Task: estimate the MACE-MPA-0 (machine-learned potential) result for CoIrZrMg (F-43m) (+3% biaxial strain in the (110) plane) (remark: without LO-TO splitting).
Answer: highest phonon wavenumber at q = 0 (without LO–TO splitting) 304 1/cm

Q: What does r2SCAN+D3(BJ) give for LiH2I (Pmmn) (remark: without LO-TO splitting)?
A: The highest phonon wavenumber at q = 0 (without LO–TO splitting) is 4396 1/cm.

Task: estimate the r2SCAN+D3(BJ) result for In2TeS4 (C2/m) (-2.25% biaxial strain in the (001) plane, other dimensions held) (remark: without LO-TO splitting).
Answer: highest phonon wavenumber at q = 0 (without LO–TO splitting) 359 1/cm

Task: estimate the rVV10 result for WSCl4 (P-1) (remark: without LO-TO splitting).
Answer: highest phonon wavenumber at q = 0 (without LO–TO splitting) 540 1/cm